Simulation summary

With DD-r2SCAN, we obtain for Cd substituting for Hf in monoclinic hafnium oxide (P2$_{1}$/c) (net spin 0 μB at charge 0 and 1 μB at charge -1) (remark: one charge is never the lowest (negative U)) a ΔQ (0/-1) of 4.54 amu^½ Å and a maximum atomic displacement between charge states 0 and -1 of 0.68 angstrom.